First-principles data

Bi3SiTe4Y8 (R-3m, no. 166), neutral missing Te atom (site 2 of 2), 32-atom cell, from the pure elements by WC (remark: doubtful: it includes the strain energy of another functional's geometry) -> energy of formation 4.17 eV
BSn3Zr5 (P63/mcm, no. 193), neutral missing Sn atom, 36-atom cell by r2SCAN+SOC -> DOS within ~0.4 eV of EF 0.637 states/eV per atom
Ag3LaSb2 (P-3m1, no. 164), neutral Sb on the Ag site (6-fold site), 36-atom cell by HSE06 hybrid DFT -> calculated E_LUMO − E_HOMO 0.000 eV
Ca2CdAsSb (Cmc21) by PET-MAD-S 1.6 (machine-learned potential) -> VRH shear modulus G 26.21 GPa, polycrystalline Young's modulus (Hill) 64.83 GPa, ν_VRH 0.237, longitudinal wave velocity of the polycrystalline aggregate 4.040 km/s, S-wave velocity of the polycrystalline material 2.373 km/s, elastic Debye temperature θD 258.6 K
Nb3Fe7CoAl (P3m1), neutral Al-on-Fe antisite (next to 6 Fe), 36-atom cell, from the pure elements by GGA-PBEsol (remark: not the ground state) -> energy of formation -0.37 eV
Sr2NiH5 (I4mm) by SOGGA -> DOS within ~0.2 eV of EF 0.243 states/eV per atom
AlCOY (R-3m, no. 166), (11-20) surface, 6.9 Å film by HSEsol -> calculated Eg (direct) 2.179 eV
B6NbSc2 (P6/mmm, no. 191), neutral Nb on the Sc site, 27-atom cell by HSE06 hybrid DFT -> DOS within ~0.4 eV of EF 0.088 states/eV per atom
In2MnO6Sn (R3, no. 146) by PBEsol+DMFT -> largest screened d-shell local moment in the paramagnetic phase 4.831 Bohr magnetons, instantaneous d-shell moment (maximum over sites) 4.848 Bohr magnetons
CdNa2Sb2Yb (Pmc21, no. 26), substitutional Ga impurity at the Cd site, 1 in 4 by PBEsol+D3(BJ) (remark: 4f levels left out) -> calculated E_LUMO − E_HOMO 0.000 eV
Cd3MgS2Se2 (Amm2, no. 38), neutral Se on the S site (next to 4 Cd), 32-atom cell by DD-RSH-CAM -> calculated width of the largest electronic gap close to EF 2.689 eV, calculated E_LUMO − E_HOMO 2.689 eV
Fr2NbBr6 (Fm-3m), (110) surface, 7.6 Å film by HISS -> calculated energy gap 0.00 eV
AgAl3Y4 (P4/mmm, no. 123), (110) surface, 10.0 Å film by HSE06 hybrid DFT -> calculated energy gap 0.00 eV
Te4Ti3 (C2/m, no. 12), (110) surface, 10.7 Å film by r2SCAN meta-GGA -> calculated energy gap 0.00 eV
Cu2In (Cmcm, no. 63) by GGA-PBEsol -> mean atomic volume 14.7 Å3/atom
AgTe2Tl3 (P21/c, no. 14), neutral Tl on the Ag site, 24-atom cell, from the pure elements by PET-OMAD-S (machine-learned potential) -> energy of formation 0.23 eV
AlGaSe4Zn (Imma, no. 74) by r2SCAN meta-GGA -> mean atomic volume 21.5 Å3/atom
AuCaNSr (Cmcm, no. 63) by PET-OMAD-S+D3(BJ) (machine-learned potential) (remark: without LO-TO splitting) -> highest-frequency Γ mode without LO–TO splitting 432 1/cm
RhS2Te (R-3m, no. 166), (11-20) surface, 8.8 Å film by GAM -> WF 4.78 eV
Al2C3Ti4V (R-3m, no. 166), substitutional Cl impurity at the C site (next to 3 Ti and 3 V), 1 in 12 by r2SCAN meta-GGA -> DOS within ~0.4 eV of EF 0.432 states/eV per atom
Al5CoCu3Ni (P4mm, no. 99), (110) surface, 6.2 Å film by GGA-PBEsol -> WF 4.76 eV
NbO4V (I41/a, no. 88), (001) surface, 7.6 Å film by r2SCAN+D3(BJ)-ATM (remark: doubtful: the cells may differ in a second way, such as a distortion that only some of them made, so their differences needn't come from the stated change) -> specific surface energy 0.88 J/m^2
NpSi2 (C2/c) by GGA-PBEsol -> a-axis lattice constant 5.487 angstrom, cell parameter along the b axis 5.481 angstrom, lattice parameter c 7.520 angstrom
A-lanthanum(III) oxide, substitutional Cd impurity at the La site, 1 in 18 by DFT-LDA -> M_tot per cell 0.999 Bohr magnetons, largest on-site spin moment 0.150 Bohr magnetons
Cu2MnTi6V6 (Fmmm, no. 69) by GGA-PBEsol -> mean atomic volume 13.8 Å3/atom
CaCu2Mg5 (Immm, no. 71), (010) surface, 12.3 Å film by HSEsol -> WF 3.40 eV
ordered Cd0.5Hg0.5Te (Pnma, no. 62), (100) surface, 11.6 Å film by r2SCAN meta-GGA -> specific surface energy 0.18 J/m^2
Mo2S8WZr (P-6m2, no. 187), neutral missing S atom (site 4 of 4), 36-atom cell, from the pure elements by HSE06 hybrid DFT (remark: doubtful: it includes the strain energy of another functional's geometry) -> energy of formation 2.40 eV
ZnCuO2 (P4/mmm) by vdW-DF3-opt2 -> S-wave velocity of the polycrystalline material 2.792 km/s, elastic Debye temperature θD 440.8 K
Ga3In3Sr2Zn2 (C2, no. 5) by PET-OMat-S (machine-learned potential) -> S-wave velocity of the polycrystalline material 1.486 km/s, elastic Debye temperature θD 171.2 K
MnCo4Ni8 (C2/m), (100) surface, 3.9 Å film by GGA-PBEsol -> specific surface energy 2.92 J/m^2
Au2Mg3Zn2 (Cmmm, no. 65), (110) surface, 11.9 Å film by HSE06 hybrid DFT -> calculated energy gap 0.00 eV